DFT results

| crystal | case | theory | remark | result |
|---|---|---|---|---|
| 6-cation-layer free-standing (10-10) slab of hexagonal wurtzite GaN (P63mc) | 2x1 cell, bare film, Al-doped at 1 Ga sites, cell area 33 Å², dopants at the surface cation sites | LDA on r2SCAN+rVV10 geometries | not checked against measurements | solution energy (taking up wurtzite AlN and giving off wurtzite GaN) -0.034 eV per Al; change in vacuum-level offset upon doping (face nearer the dopants minus far face) -0.09 eV |
| self-supporting (101)-cut sheet of tetragonal anatase (I41/amd) TiO2 made up of 6 layers of cations | 2 × 1 lateral supercell, no passivation, Al_Ti ×2 and V_O ×1 per 39 Å² cell, dopants in the mid-slab layers | r2SCAN on r2SCAN+rVV10 geometries | not checked against measurements | solution energy (taking up corundum and giving off rutile TiO2) 0.844 eV per Al; magnitude of the doping-induced change in the vacuum-level step 0.17 eV |
| t-ZrO2 (101) slab in vacuum (P42/nmc, 6 cation layers) | indexed on a 3.6 × 3.6 × 5.2 Å cell, with 2 H2O taken up on each face, doped with 2 Al for Zr and 1 O vacancy per 45 Å² cell, dopants in the second cation layer | r2SCAN+rVV10 | not checked against measurements; includes a lasting rearrangement of the host | Al solution energy referenced to α-Al2O3 and m-ZrO2 0.877 eV per Al |
| polar o-phase (Pca21) HfO2 (100) film with 6 layers of metal ions and vacuum on both sides | polar axis c, 1×2 cell, bare, 1 Al for Hf and 1 F for O per 51 Å² cell, dopants in the second cation layer | r2SCAN on r2SCAN+rVV10 geometries | not checked against measurements; includes a lasting rearrangement of the host | ΔE_sol per Al dopant, α-Al2O3 + HF → m-HfO2 + H2O -0.689 eV per Al; change in vacuum-level offset upon doping (face nearer the dopants minus far face) 0.41 eV |